First-principles data

Q: What does rev-vdW-DF2 give for the Al(CH3)2/NiAl(110) adsorption system (Al/Ni-terminated, 6.4 CH/nm² preadsorbed) (0.94 nm² cell) (remark: the layer has a lower arrangement that the search missed)?
A: The minimum adsorbate–surface Al–Ni distance is 2.46 Å, the shortest Al_ads–Al_surf distance is 2.90 Å, the max. Al-C bond length (adsorbate) is 2.00 Å and the d(C–H) in the adsorbate is 1.10 Å.